Calculated properties

HSE predicts that Y substituting for Al (YAl) in alpha-alumina (in its lowest form at each charge) (remark: not checked against measurements) has an algebraically smallest eigenvalue of P_ij, the elastic dipole tensor, in the 0 charge state (positive if the crystal expands) of 14.3 eV, a P_2 (q = 0), elastic dipole tensor eigenvalue with P_1 ≤ P_2 ≤ P_3 (positive for expansion) of 24.8 eV and a highest principal component of the elastic dipole tensor, P_max (charge state 0, positive for expansion of the host) of 24.8 eV.
DD-r2SCAN predicts that Cu substituting for Hf (CuHf) in zircon-type hafnium silicate (in its lowest form at each charge) (remark: the supercell may bias an open shell's anisotropy; not checked against measurements) has a lowest principal value of the defect elastic dipole, q = -2, Fermi energy at the valence-band maximum (expansion positive) of -2.7 eV, an intermediate principal value of the force dipole tensor (elastic dipole, positive for dilation of the crystal) in the -2 charge state, E_F at the valence band top of -0.4 eV and a P_max(q = -2, E_F = E_VBM), largest eigenvalue of the elastic dipole tensor (positive = expansion) of 9.9 eV.
HSE predicts that Ti on a lattice site (TiC) in cubic carbon (C) in Fd3̄m, cubic (in its lowest form at each charge) has an algebraically smallest eigenvalue of P_ij, the elastic dipole tensor, in the 0 charge state (positive if the crystal expands) of 11.8 eV, a P_2 (q = 0), elastic dipole tensor eigenvalue with P_1 ≤ P_2 ≤ P_3 (positive for expansion) of 43.0 eV and a highest principal component of the elastic dipole tensor, P_max (charge state 0, positive for expansion of the host) of 43.0 eV.
HSEsol predicts that F on O's site next to interstitial F in bixbyite In2O3 in Ia-3 (in its lowest form at each charge) (remark: the supercell may bias an open shell's anisotropy; not checked against measurements) has a lowest principal value of the defect elastic dipole, q = +1, Fermi energy at the valence-band maximum (expansion positive) of 5.7 eV, an intermediate principal value of the force dipole tensor (elastic dipole, positive for dilation of the crystal) in the +1 charge state, E_F at the valence band top of 9.7 eV and a P_max(q = +1, E_F = E_VBM), largest eigenvalue of the elastic dipole tensor (positive = expansion) of 13.8 eV.